DFT results

Task: estimate the PBE+U result for a sheet of CdMnCl4 (-2% uniaxial strain in its plane, at right angles to a shortest lattice vector) (remark: doubtful).
Answer: hole effective mass mh* harmonically averaged over directions 1.172 mₑ

Task: estimate the PBE+D3(BJ) result for monoclinic MoSSe (space group Cm) (+1.5% equibiaxial strain in (100)).
Answer: maximum first-shell S–neighbour separation r_max 2.423 angstrom and lattice strain perpendicular to the (100) planes -0.562 %